Computed values

Ta5Pd2 (I4/mmm), +2.4% biaxial strain in the (001) plane, other dimensions held; EAM (force field); lowest zone-center optical phonon frequency (negative if imaginary): 55.73 cm⁻¹
Ti3Pt4 (I4/mmm); MEAM (force field); lowest zone-center optical phonon frequency (negative if imaginary): 83.20 cm⁻¹
MgZrPdAl (F-43m); DFT (PBEsol); lowest zone-center optical phonon frequency (negative if imaginary): 106.4 cm⁻¹
MgYSn2 (I4/mmm); hybrid DFT (HSE06); lowest zone-center optical phonon frequency (negative if imaginary): 87.27 cm⁻¹
Mo2TiC3 (I4/mmm); PET-OMAD-S (machine-learned potential); lowest zone-center optical phonon frequency (negative if imaginary): 125.2 cm⁻¹
B4 zinc oxide, +2.4% (10-10) biaxial strain, out-of-plane dimension fixed; DFT (PBEsol); lowest zone-center optical phonon frequency (negative if imaginary): 93.22 cm⁻¹
BeAl2SiN4 (I-42m); PET-OMat-S (machine-learned potential); lowest zone-center optical phonon frequency (negative if imaginary): 368.2 cm⁻¹
KNaSnF6 (P312); DFT (r2SCAN); lowest zone-center optical phonon frequency (negative if imaginary): 62.37 cm⁻¹; average high-frequency dielectric constant: 1.821; orientationally averaged refractive index in the long-wavelength limit: 1.349; signed birefringence (nε − nω): -0.015
Sn4SSe2Te (P2/m); DFT (PBEsol); lowest zone-center optical phonon frequency (negative if imaginary): -56.18 cm⁻¹
Rh2ZnIn (P4/mmm), (110)-plane biaxial strain: +2%; DFT (r2SCAN); lowest zone-center optical phonon frequency (negative if imaginary): 112.2 cm⁻¹
SrAuSn (P4/nmm); SevenNet-l3i5 (machine-learned potential); lowest zone-center optical phonon frequency (negative if imaginary): 21.65 cm⁻¹
alpha-CF4 (C2/c); r2SCAN+D3(BJ); lowest zone-center optical phonon frequency (negative if imaginary): 34.78 cm⁻¹